* Rh1 Sb1 Se1 (P2₁3, No. 198): r2SCAN+rVV10 V/N 20 A^3/atom
* As1 Ba1 O3 (Fm3̄m, No. 225): r2SCAN+rVV10 V/N 13 A^3/atom
* Hg6 S2 Se1 Te3 (P1, No. 1): HISS V/N 30 A^3/atom
* SiGe3Te4I4 (P1): rVV10 (remark: doubtful: it relaxed to a cell whose proportions differ from the given one's by over 8%) V/N 37 A^3/atom